Relaxed structures from a DFT study of SiH3N(CH3)2 adsorbed on Ni/Si-terminated NiSi(111) precovered with 2.6 PF3 per nm²

They can include metastable forms and reference structures, such as a clean host or a free molecule. Learned potentials proposed many of the starting structures, and made any amorphous part.

A slab (C2F9H9NNi42P3Si49), relaxed in rev-vdW-DF2 with the first 51 atoms held:
115
Lattice="12.2077 0 0 -3.6401 9.4845 0 0 0 27.5" pbc="T T F"
Si 10.925 0.632 6
Si 5.643 3.794 6
Si 0.36 6.955 6
Ni 10.224 2.833 6.214
Ni 4.942 5.995 6.214
Ni -0.341 9.156 6.214
Si 5.426 0.475 6.349
Si 0.144 3.637 6.349
Si 7.069 6.798 6.349
Si 1.746 1.488 6.425
Si 8.671 4.65 6.425
Si 3.389 7.811 6.425
Ni 3.874 2.291 6.56
Ni -1.409 5.453 6.56
Ni 5.516 8.614 6.56
Si 8.455 1.331 6.774
Si 3.172 4.492 6.774
Si -2.11 7.654 6.774
Ni 6.365 2.25 7.511
Ni 1.083 5.412 7.511
Ni 8.008 8.573 7.511
Ni -0.119 1.743 7.78
Ni 6.806 4.905 7.78
Ni 1.523 8.066 7.78
Si 9.998 2.662 8.517
Si 4.716 5.824 8.517
Si -0.567 8.985 8.517
Ni 2.372 1.702 8.731
Ni 9.297 4.863 8.731
Ni 4.015 8.025 8.731
Si 6.102 0.357 8.942
Si 4.499 2.505 8.866
Si 0.82 3.518 8.942
Si -0.783 5.667 8.866
Si 7.745 6.68 8.942
Si 6.142 8.828 8.866
Ni 8.229 1.16 9.077
Ni 2.947 4.321 9.077
Ni -2.336 7.483 9.077
Si 0.603 0.2 9.291
Si 7.528 3.361 9.291
Si 2.246 6.522 9.291
Ni 10.721 1.119 10.028
Ni 5.438 4.28 10.028
Ni 0.156 7.441 10.028
Ni 4.236 0.612 10.296
Ni -1.046 3.773 10.296
Ni 5.879 6.934 10.296
Si 2.147 1.531 11.033
Si 9.072 4.692 11.033
Si 3.789 7.854 11.033
Ni 6.698 0.574 11.234
Ni 8.37 6.895 11.211
Ni 1.419 3.725 11.29
Si 8.863 1.401 11.383
Si 5.151 2.396 11.422
Si 3.577 4.52 11.41
Si -0.108 5.56 11.357
Si -1.69 7.739 11.404
Ni 0.384 0 11.548
Si 6.811 8.703 11.461
Ni 7.309 3.177 11.561
Ni 2.052 6.325 11.562
Si 1.304 8.533 11.843
Si -0.347 2.209 11.886
Si 6.624 5.401 11.865
Ni 9.788 3.184 12.612
Ni 4.537 6.324 12.566
Ni -1.989 5.81 12.682
Ni 4.896 8.986 12.785
Ni -0.842 9.444 12.786
Ni 3.26 2.634 12.861
Ni 0.516 5.671 13.516
Si 6.544 0.349 13.579
Ni 5.75 2.561 13.608
Si 8.226 6.731 13.585
Si 1.229 3.468 13.662
Ni 7.338 8.921 13.689
Si 0.824 0.309 13.836
Si 9.398 1.285 13.949
Si 7.848 3.321 13.896
Si 2.618 6.353 13.937
Si 4.222 4.413 13.953
Si -1.086 7.373 14.073
Ni 6.418 5.168 14.214
Ni 1.158 8.22 14.153
Si 4.199 1.069 14.256
Ni -0.645 2.073 14.265
Si -1.21 4.404 14.311
Si 5.715 7.455 14.268
H 0.483 7.895 15.499
P -1.587 6.061 16.13
N 4.216 0.985 16.203
P 6.373 5.465 16.309
Si 1.667 8.936 16.258
H -1.257 9.368 16.316
H 6.692 0.016 16.375
P 11.417 1.984 16.358
H 5.818 2.352 16.441
H 2.253 1.648 16.618
C 2.864 0.75 16.785
H 4.191 3.038 16.758
C 4.836 2.154 16.881
F 11.785 0.606 17.046
F 9.639 5.098 16.986
F -0.244 5.878 16.982
F 7.167 6.637 17.004
F -2.116 7.343 17.003
F 10.054 2.227 17.118
F 4.988 5.667 17.067
F 6.904 4.293 17.24
F 0.13 2.906 17.263
H 1.351 8.307 17.58
H 2.951 0.562 17.865
H 4.948 1.936 17.955

A slab (C2F9H9NNi42P3Si49), relaxed in rev-vdW-DF2 with the first 51 atoms held:
115
Lattice="12.2077 0 0 -3.6401 9.4845 0 0 0 27.5" pbc="T T F"
Si 10.925 0.632 6
Si 5.643 3.794 6
Si 0.36 6.955 6
Ni 10.224 2.833 6.214
Ni 4.942 5.995 6.214
Ni -0.341 9.156 6.214
Si 5.426 0.475 6.349
Si 0.144 3.637 6.349
Si 7.069 6.798 6.349
Si 1.746 1.488 6.425
Si 8.671 4.65 6.425
Si 3.389 7.811 6.425
Ni 3.874 2.291 6.56
Ni -1.409 5.453 6.56
Ni 5.516 8.614 6.56
Si 8.455 1.331 6.774
Si 3.172 4.492 6.774
Si -2.11 7.654 6.774
Ni 6.365 2.25 7.511
Ni 1.083 5.412 7.511
Ni 8.008 8.573 7.511
Ni -0.119 1.743 7.78
Ni 6.806 4.905 7.78
Ni 1.523 8.066 7.78
Si 9.998 2.662 8.517
Si 4.716 5.824 8.517
Si -0.567 8.985 8.517
Ni 2.372 1.702 8.731
Ni 9.297 4.863 8.731
Ni 4.015 8.025 8.731
Si 6.102 0.357 8.942
Si 4.499 2.505 8.866
Si 0.82 3.518 8.942
Si -0.783 5.667 8.866
Si 7.745 6.68 8.942
Si 6.142 8.828 8.866
Ni 8.229 1.16 9.077
Ni 2.947 4.321 9.077
Ni -2.336 7.483 9.077
Si 0.603 0.2 9.291
Si 7.528 3.361 9.291
Si 2.246 6.522 9.291
Ni 10.721 1.119 10.028
Ni 5.438 4.28 10.028
Ni 0.156 7.441 10.028
Ni 4.236 0.612 10.296
Ni -1.046 3.773 10.296
Ni 5.879 6.934 10.296
Si 2.147 1.531 11.033
Si 9.072 4.692 11.033
Si 3.789 7.854 11.033
Ni 6.728 0.565 11.212
Ni 1.422 3.735 11.255
Ni 8.366 6.881 11.252
Si 8.878 1.381 11.41
Si 5.163 2.375 11.44
Si 3.576 4.52 11.384
Si -0.137 5.555 11.432
Si -1.705 7.684 11.428
Ni 2.02 6.315 11.547
Si 6.825 8.705 11.459
Ni 0.385 0.022 11.585
Ni 7.301 3.159 11.564
Si -0.327 2.224 11.755
Si 6.609 5.38 11.864
Si 1.346 8.547 11.873
Ni 9.749 3.164 12.631
Ni 4.509 6.305 12.565
Ni -0.768 9.475 12.558
Ni 3.251 2.611 12.799
Ni 4.934 8.972 12.798
Ni -1.979 5.773 12.882
Si 6.574 0.404 13.558
Si 1.239 3.423 13.627
Ni 0.451 5.657 13.645
Si 8.227 6.634 13.628
Ni 5.666 2.52 13.675
Ni 7.439 8.871 13.705
Si 2.559 6.295 13.85
Ni -0.513 1.856 13.923
Si 7.793 3.218 13.887
Si 4.15 4.371 13.928
Si 1.022 0.083 14.001
Si 9.492 1.22 14.033
Si -0.994 7.569 13.973
Si 5.85 7.375 14.134
Ni 6.339 5.097 14.223
Ni 1.264 8.266 14.243
Si 4.017 1.026 14.294
Si -1.082 4.098 14.292
P 2.255 0.796 16.038
H 9.309 5.651 16.108
P 2.115 8.457 16.187
H 8.757 3.958 16.334
N -1.347 4.199 16.283
P 6.061 5.134 16.305
F 3.652 8.071 16.341
H 10.324 2.15 16.566
F 2.347 2.294 16.621
C 9.502 4.708 16.634
H 1.22 4.976 16.626
H -0.62 6.709 16.578
H -0.145 2.498 16.758
F 5.88 0.383 16.897
F 0.907 0.485 16.924
C 11.055 2.873 16.954
Si -0.144 5.386 17.028
F 4.657 5.474 16.955
F 6.321 3.793 17.115
F -0.507 9.473 17.117
F 6.932 6.091 17.233
F 1.634 7.627 17.468
H 9.429 4.867 17.723
H 10.912 2.995 18.04
H -0.366 5.198 18.492

A slab (C2F9H9NNi42P3Si49), relaxed in rev-vdW-DF2 with the first 51 atoms held:
115
Lattice="12.2077 0 0 -3.6401 9.4845 0 0 0 27.5" pbc="T T F"
Si 10.925 0.632 6
Si 5.643 3.794 6
Si 0.36 6.955 6
Ni 10.224 2.833 6.214
Ni 4.942 5.995 6.214
Ni -0.341 9.156 6.214
Si 5.426 0.475 6.349
Si 0.144 3.637 6.349
Si 7.069 6.798 6.349
Si 1.746 1.488 6.425
Si 8.671 4.65 6.425
Si 3.389 7.811 6.425
Ni 3.874 2.291 6.56
Ni -1.409 5.453 6.56
Ni 5.516 8.614 6.56
Si 8.455 1.331 6.774
Si 3.172 4.492 6.774
Si -2.11 7.654 6.774
Ni 6.365 2.25 7.511
Ni 1.083 5.412 7.511
Ni 8.008 8.573 7.511
Ni -0.119 1.743 7.78
Ni 6.806 4.905 7.78
Ni 1.523 8.066 7.78
Si 9.998 2.662 8.517
Si 4.716 5.824 8.517
Si -0.567 8.985 8.517
Ni 2.372 1.702 8.731
Ni 9.297 4.863 8.731
Ni 4.015 8.025 8.731
Si 6.102 0.357 8.942
Si 4.499 2.505 8.866
Si 0.82 3.518 8.942
Si -0.783 5.667 8.866
Si 7.745 6.68 8.942
Si 6.142 8.828 8.866
Ni 8.229 1.16 9.077
Ni 2.947 4.321 9.077
Ni -2.336 7.483 9.077
Si 0.603 0.2 9.291
Si 7.528 3.361 9.291
Si 2.246 6.522 9.291
Ni 10.721 1.119 10.028
Ni 5.438 4.28 10.028
Ni 0.156 7.441 10.028
Ni 4.236 0.612 10.296
Ni -1.046 3.773 10.296
Ni 5.879 6.934 10.296
Si 2.147 1.531 11.033
Si 9.072 4.692 11.033
Si 3.789 7.854 11.033
Ni 6.731 0.578 11.21
Ni 1.407 3.72 11.264
Ni 8.362 6.878 11.258
Si 8.88 1.396 11.405
Si 3.568 4.486 11.399
Si -0.134 5.553 11.407
Si -1.718 7.673 11.399
Si 6.819 8.706 11.428
Si 5.162 2.372 11.461
Ni -3.267 9.483 11.526
Ni 7.303 3.156 11.559
Ni 2.035 6.316 11.558
Si -0.368 2.213 11.836
Si 6.628 5.377 11.872
Si 1.371 8.555 11.896
Ni 4.536 6.274 12.543
Ni -0.799 9.443 12.482
Ni 9.744 3.182 12.689
Ni 3.252 2.562 12.844
Ni 4.941 8.949 12.771
Ni -1.964 5.83 12.877
Si 6.602 0.371 13.573
Si 1.239 3.44 13.618
Ni 0.497 5.664 13.597
Ni 7.463 8.883 13.642
Ni 5.644 2.447 13.726
Si 8.26 6.633 13.662
Si 0.99 0.374 13.78
Si 7.755 3.213 13.882
Si 4.192 4.321 13.948
Si 2.627 6.162 13.88
Si 9.473 1.196 13.969
Si -0.818 7.558 13.962
Ni -0.567 1.992 14.121
Si 5.893 7.362 14.091
Ni 6.358 5.091 14.238
Si 4.001 0.851 14.276
Si -1.135 4.26 14.324
Ni 1.48 8.141 14.255
P -1.374 8.99 15.684
H -0.658 1.885 15.787
N -1.281 4.26 16.168
P 2.24 8.263 16.247
H 9.416 2.764 16.348
H 1.184 3.875 16.314
P 6.16 5.147 16.333
H 8.828 4.457 16.373
H -0.034 5.958 16.393
F 3.817 8.104 16.384
F -2.725 8.473 16.451
Si 0.197 2.838 16.741
C 9.632 3.784 16.697
H -1.776 6.259 16.732
C -0.949 5.54 16.829
F 4.78 5.511 17.011
F 5.777 0.123 17.068
F 1.305 1.655 17.087
F 6.423 3.807 17.133
F -0.53 8.795 17.072
F 7.076 6.103 17.202
F 1.857 7.242 17.393
H 9.668 3.779 17.798
H -0.775 5.355 17.903
H -0.447 2.921 18.084

A slab (C2F9H9NNi42P3Si49), relaxed in rev-vdW-DF2 with the first 51 atoms held:
115
Lattice="12.2077 0 0 -3.6401 9.4845 0 0 0 27.5" pbc="T T F"
Si 10.925 0.632 6
Si 5.643 3.794 6
Si 0.36 6.955 6
Ni 10.224 2.833 6.214
Ni 4.942 5.995 6.214
Ni -0.341 9.156 6.214
Si 5.426 0.475 6.349
Si 0.144 3.637 6.349
Si 7.069 6.798 6.349
Si 1.746 1.488 6.425
Si 8.671 4.65 6.425
Si 3.389 7.811 6.425
Ni 3.874 2.291 6.56
Ni -1.409 5.453 6.56
Ni 5.516 8.614 6.56
Si 8.455 1.331 6.774
Si 3.172 4.492 6.774
Si -2.11 7.654 6.774
Ni 6.365 2.25 7.511
Ni 1.083 5.412 7.511
Ni 8.008 8.573 7.511
Ni -0.119 1.743 7.78
Ni 6.806 4.905 7.78
Ni 1.523 8.066 7.78
Si 9.998 2.662 8.517
Si 4.716 5.824 8.517
Si -0.567 8.985 8.517
Ni 2.372 1.702 8.731
Ni 9.297 4.863 8.731
Ni 4.015 8.025 8.731
Si 6.102 0.357 8.942
Si 4.499 2.505 8.866
Si 0.82 3.518 8.942
Si -0.783 5.667 8.866
Si 7.745 6.68 8.942
Si 6.142 8.828 8.866
Ni 8.229 1.16 9.077
Ni 2.947 4.321 9.077
Ni -2.336 7.483 9.077
Si 0.603 0.2 9.291
Si 7.528 3.361 9.291
Si 2.246 6.522 9.291
Ni 10.721 1.119 10.028
Ni 5.438 4.28 10.028
Ni 0.156 7.441 10.028
Ni 4.236 0.612 10.296
Ni -1.046 3.773 10.296
Ni 5.879 6.934 10.296
Si 2.147 1.531 11.033
Si 9.072 4.692 11.033
Si 3.789 7.854 11.033
Ni 6.722 0.559 11.208
Ni 1.433 3.725 11.225
Ni 8.362 6.882 11.227
Si 8.865 1.372 11.39
Si 5.17 2.375 11.443
Si 3.58 4.537 11.384
Si -0.122 5.548 11.437
Si -1.7 7.698 11.401
Si 6.806 8.7 11.446
Ni 0.383 0 11.565
Ni 7.308 3.162 11.565
Ni 2.026 6.324 11.562
Si -0.322 2.219 11.858
Si 6.604 5.381 11.857
Si 1.323 8.546 11.855
Ni 2.872 0.002 12.585
Ni 9.778 3.157 12.579
Ni 4.511 6.322 12.576
Ni 3.27 2.639 12.784
Ni -2.018 5.815 12.815
Ni 4.905 8.974 12.793
Si 6.545 0.373 13.576
Si 1.291 3.507 13.603
Ni 0.453 5.72 13.646
Si 8.178 6.672 13.61
Ni 5.711 2.565 13.657
Ni 7.36 8.883 13.659
Si 0.927 0.064 13.897
Si 7.836 3.249 13.914
Si 4.157 4.41 13.95
Si 2.578 6.409 13.893
Si 9.439 1.249 13.978
Si -1.098 7.578 13.986
Ni -0.531 1.943 14.211
Si -1.106 4.21 14.169
Ni 6.368 5.12 14.196
Ni 1.124 8.281 14.194
Si 4.119 1.095 14.272
Si 5.763 7.422 14.258
P -0.454 1.935 16.315
P 6.218 5.185 16.299
P 1.284 8.378 16.293
H -0.779 5.332 16.793
H 9.67 5.029 16.904
F 2.368 9.33 16.938
F 4.897 5.671 17.024
F -0.086 0.586 17.05
F 0.583 2.872 17.054
F 6.388 3.827 17.087
F 7.245 6.054 17.133
F 1.683 7.056 17.067
F 10.477 2.292 17.172
H -1.886 6.657 17.242
F 0.061 8.785 17.213
C -1.698 5.568 17.371
N -1.54 5.17 18.749
H 8.533 3.675 18.828
H 0.552 5.423 18.839
C -0.357 5.721 19.392
H -0.376 6.827 19.435
Si 9.328 4.597 19.685
H 8.407 5.676 20.18
H -0.27 5.339 20.418
H 9.89 3.893 20.874

A slab (C2F9H9NNi42P3Si49), relaxed in rev-vdW-DF2 with the first 51 atoms held:
115
Lattice="12.2077 0 0 -3.6401 9.4845 0 0 0 30" pbc="T T F"
Si 10.925 0.632 6
Si 5.643 3.794 6
Si 0.36 6.955 6
Ni 10.224 2.833 6.214
Ni 4.942 5.995 6.214
Ni -0.341 9.156 6.214
Si 5.426 0.475 6.349
Si 0.144 3.637 6.349
Si 7.069 6.798 6.349
Si 1.746 1.488 6.425
Si 8.671 4.65 6.425
Si 3.389 7.811 6.425
Ni 3.874 2.291 6.56
Ni -1.409 5.453 6.56
Ni 5.516 8.614 6.56
Si 8.455 1.331 6.774
Si 3.172 4.492 6.774
Si -2.11 7.654 6.774
Ni 6.365 2.25 7.511
Ni 1.083 5.412 7.511
Ni 8.008 8.573 7.511
Ni -0.119 1.743 7.78
Ni 6.806 4.905 7.78
Ni 1.523 8.066 7.78
Si 9.998 2.662 8.517
Si 4.716 5.824 8.517
Si -0.567 8.985 8.517
Ni 2.372 1.702 8.731
Ni 9.297 4.863 8.731
Ni 4.015 8.025 8.731
Si 6.102 0.357 8.942
Si 4.499 2.505 8.866
Si 0.82 3.518 8.942
Si -0.783 5.667 8.866
Si 7.745 6.68 8.942
Si 6.142 8.828 8.866
Ni 8.229 1.16 9.077
Ni 2.947 4.321 9.077
Ni -2.336 7.483 9.077
Si 0.603 0.2 9.291
Si 7.528 3.361 9.291
Si 2.246 6.522 9.291
Ni 10.721 1.119 10.028
Ni 5.438 4.28 10.028
Ni 0.156 7.441 10.028
Ni 4.236 0.612 10.296
Ni -1.046 3.773 10.296
Ni 5.879 6.934 10.296
Si 2.147 1.531 11.033
Si 9.072 4.692 11.033
Si 3.789 7.854 11.033
Ni 6.72 0.561 11.217
Ni 1.438 3.721 11.216
Ni 8.362 6.884 11.214
Si 8.866 1.377 11.395
Si 5.161 2.379 11.446
Si 3.582 4.534 11.395
Si -0.119 5.538 11.448
Si -1.701 7.698 11.393
Si 6.804 8.702 11.444
Ni 0.382 0 11.564
Ni 7.307 3.161 11.563
Ni 2.025 6.324 11.565
Si -0.323 2.22 11.856
Si 6.602 5.382 11.855
Si 1.321 8.543 11.857
Ni 2.865 0.001 12.581
Ni 9.789 3.164 12.586
Ni 4.507 6.324 12.58
Ni 3.259 2.651 12.803
Ni -2.021 5.815 12.799
Ni 4.905 8.977 12.798
Si 6.545 0.361 13.59
Si 1.259 3.527 13.588
Si 8.187 6.684 13.586
Ni 5.716 2.564 13.659
Ni 0.431 5.727 13.661
Ni 7.361 8.887 13.655
Si 0.923 0.075 13.898
Si 7.846 3.24 13.904
Si 2.564 6.399 13.904
Si 9.447 1.256 13.985
Si 4.164 4.418 13.978
Si -1.117 7.577 13.976
Si 4.135 1.083 14.247
Ni -0.534 1.954 14.196
Ni 6.387 5.118 14.195
Si 5.774 7.412 14.243
Ni 1.106 8.277 14.199
Si -1.155 4.249 14.255
P -0.393 1.987 16.299
P 6.465 5.175 16.3
P 1.162 8.316 16.308
F 0.844 2.731 16.94
F 7.618 6.006 16.993
F 2.296 9.155 17.019
F 11.953 0.615 17.065
F 6.684 3.817 17.077
F 1.38 6.954 17.075
F 10.683 2.612 17.212
F 5.256 5.711 17.167
F -0.065 8.835 17.158
H 9.925 5.01 18.694
H 8.775 3.859 19.431
H 0.225 4.934 19.451
C 9.335 4.802 19.598
H 8.595 5.615 19.712
H -0.18 2.752 20.405
Si -0.368 4.229 20.625
N 10.195 4.741 20.769
H 0.335 4.589 21.891
H 8.919 3.566 22.023
C 9.464 4.532 22.008
H 8.721 5.336 22.154
H 10.151 4.549 22.866

A slab (C2F9H9NNi42P3Si49), relaxed in rev-vdW-DF2 with the first 51 atoms held:
115
Lattice="12.2077 0 0 -3.6401 9.4845 0 0 0 30" pbc="T T F"
Si 10.925 0.632 6
Si 5.643 3.794 6
Si 0.36 6.955 6
Ni 10.224 2.833 6.214
Ni 4.942 5.995 6.214
Ni -0.341 9.156 6.214
Si 5.426 0.475 6.349
Si 0.144 3.637 6.349
Si 7.069 6.798 6.349
Si 1.746 1.488 6.425
Si 8.671 4.65 6.425
Si 3.389 7.811 6.425
Ni 3.874 2.291 6.56
Ni -1.409 5.453 6.56
Ni 5.516 8.614 6.56
Si 8.455 1.331 6.774
Si 3.172 4.492 6.774
Si -2.11 7.654 6.774
Ni 6.365 2.25 7.511
Ni 1.083 5.412 7.511
Ni 8.008 8.573 7.511
Ni -0.119 1.743 7.78
Ni 6.806 4.905 7.78
Ni 1.523 8.066 7.78
Si 9.998 2.662 8.517
Si 4.716 5.824 8.517
Si -0.567 8.985 8.517
Ni 2.372 1.702 8.731
Ni 9.297 4.863 8.731
Ni 4.015 8.025 8.731
Si 6.102 0.357 8.942
Si 4.499 2.505 8.866
Si 0.82 3.518 8.942
Si -0.783 5.667 8.866
Si 7.745 6.68 8.942
Si 6.142 8.828 8.866
Ni 8.229 1.16 9.077
Ni 2.947 4.321 9.077
Ni -2.336 7.483 9.077
Si 0.603 0.2 9.291
Si 7.528 3.361 9.291
Si 2.246 6.522 9.291
Ni 10.721 1.119 10.028
Ni 5.438 4.28 10.028
Ni 0.156 7.441 10.028
Ni 4.236 0.612 10.296
Ni -1.046 3.773 10.296
Ni 5.879 6.934 10.296
Si 2.147 1.531 11.033
Si 9.072 4.692 11.033
Si 3.789 7.854 11.033
Ni 6.72 0.561 11.215
Ni 1.438 3.722 11.216
Ni 8.362 6.884 11.218
Si 8.864 1.376 11.392
Si 5.163 2.379 11.444
Si 3.581 4.537 11.392
Si -0.118 5.538 11.446
Si -1.701 7.698 11.391
Si 6.806 8.702 11.443
Ni 0.383 0.002 11.565
Ni 7.308 3.163 11.566
Ni 2.024 6.324 11.564
Si -0.321 2.221 11.854
Si 6.602 5.382 11.857
Si 1.321 8.545 11.857
Ni 2.864 0 12.581
Ni 9.791 3.163 12.582
Ni 4.505 6.324 12.583
Ni 3.26 2.652 12.802
Ni -2.018 5.812 12.795
Ni 4.905 8.974 12.8
Si 6.549 0.36 13.588
Si 1.259 3.522 13.591
Si 8.191 6.68 13.593
Ni 5.721 2.565 13.655
Ni 0.432 5.726 13.659
Ni 7.361 8.885 13.653
Si 0.922 0.076 13.903
Si 7.852 3.247 13.906
Si 2.561 6.407 13.902
Si 9.446 1.255 13.974
Si 4.162 4.416 13.973
Si -1.117 7.577 13.974
Si 4.14 1.085 14.232
Ni -0.538 1.952 14.191
Ni 6.385 5.117 14.2
Si 5.78 7.408 14.24
Ni 1.103 8.281 14.199
Si -1.155 4.251 14.254
P -0.5 1.996 16.297
P 6.418 5.153 16.308
P 1.187 8.333 16.306
F 0.652 2.802 17.019
F 7.553 5.975 17.041
F 2.37 9.13 16.986
F 11.872 0.633 17.076
F 10.488 2.557 17.136
F 6.606 3.787 17.078
F 5.187 5.688 17.143
F 1.363 6.971 17.083
F -0.001 8.912 17.175
H 8.015 2.146 18.898
H 9.023 4.535 19.065
H 9.483 1.504 19.682
H 10.464 3.778 19.794
C 8.495 1.956 19.88
C 9.461 4.182 20.021
H 7.887 1.218 20.421
N 8.643 3.169 20.667
H 9.587 5.052 20.68
H 6.227 4.265 21.283
Si 7.461 3.617 21.848
H 7.04 2.374 22.556
H 8.092 4.594 22.78

A slab (F9Ni42P3Si48), relaxed in rev-vdW-DF2 with the first 51 atoms held:
102
Lattice="12.2077 0 0 -3.6401 9.4845 0 0 0 27.5" pbc="T T F"
Si 10.925 0.632 6
Si 5.643 3.794 6
Si 0.36 6.955 6
Ni 10.224 2.833 6.214
Ni 4.942 5.995 6.214
Ni -0.341 9.156 6.214
Si 5.426 0.475 6.349
Si 0.144 3.637 6.349
Si 7.069 6.798 6.349
Si 1.746 1.488 6.425
Si 8.671 4.65 6.425
Si 3.389 7.811 6.425
Ni 3.874 2.291 6.56
Ni -1.409 5.453 6.56
Ni 5.516 8.614 6.56
Si 8.455 1.331 6.774
Si 3.172 4.492 6.774
Si -2.11 7.654 6.774
Ni 6.365 2.25 7.511
Ni 1.083 5.412 7.511
Ni 8.008 8.573 7.511
Ni -0.119 1.743 7.78
Ni 6.806 4.905 7.78
Ni 1.523 8.066 7.78
Si 9.998 2.662 8.517
Si 4.716 5.824 8.517
Si -0.567 8.985 8.517
Ni 2.372 1.702 8.731
Ni 9.297 4.863 8.731
Ni 4.015 8.025 8.731
Si 6.102 0.357 8.942
Si 4.499 2.505 8.866
Si 0.82 3.518 8.942
Si -0.783 5.667 8.866
Si 7.745 6.68 8.942
Si 6.142 8.828 8.866
Ni 8.229 1.16 9.077
Ni 2.947 4.321 9.077
Ni -2.336 7.483 9.077
Si 0.603 0.2 9.291
Si 7.528 3.361 9.291
Si 2.246 6.522 9.291
Ni 10.721 1.119 10.028
Ni 5.438 4.28 10.028
Ni 0.156 7.441 10.028
Ni 4.236 0.612 10.296
Ni -1.046 3.773 10.296
Ni 5.879 6.934 10.296
Si 2.147 1.531 11.033
Si 9.072 4.692 11.033
Si 3.789 7.854 11.033
Ni 6.725 0.568 11.213
Ni 8.361 6.889 11.222
Ni 1.421 3.718 11.258
Si 8.868 1.401 11.394
Si 3.574 4.512 11.405
Si -0.102 5.554 11.383
Si -1.698 7.715 11.396
Si 5.159 2.37 11.477
Si 6.81 8.709 11.454
Ni -3.26 9.483 11.542
Ni 7.304 3.173 11.563
Ni 2.048 6.341 11.578
Si 1.314 8.556 11.8
Si -0.355 2.211 11.883
Si 6.609 5.391 11.866
Ni 9.77 3.19 12.637
Ni 4.512 6.315 12.584
Ni -1.987 5.818 12.706
Ni -0.842 9.459 12.658
Ni 4.906 8.989 12.807
Ni 3.256 2.606 12.852
Ni 0.504 5.702 13.548
Si 6.526 0.333 13.605
Si 1.232 3.498 13.625
Si 8.259 6.71 13.605
Ni 5.693 2.556 13.697
Ni 7.387 8.926 13.674
Si 0.885 0.329 13.826
Si 7.806 3.286 13.905
Si 9.421 1.282 13.961
Si 4.148 4.408 13.958
Si 2.581 6.423 13.967
Ni 1.135 8.216 13.987
Si -1.039 7.417 14.103
Ni -0.621 2.078 14.247
Ni 6.375 5.149 14.217
Si 5.822 7.41 14.176
Si 4.188 0.944 14.311
Si -1.204 4.424 14.342
P -1.579 6.169 16.209
P 6.271 5.256 16.327
P -0.617 2.017 16.357
F 11.934 0.635 17.028
F 9.628 5.202 17.025
F 4.871 5.473 17.028
F -2.104 7.461 17.022
F 0.41 2.914 17.146
F -0.254 5.957 17.056
F 7.072 6.365 17.105
F 10.295 2.347 17.189
F 6.735 4 17.155
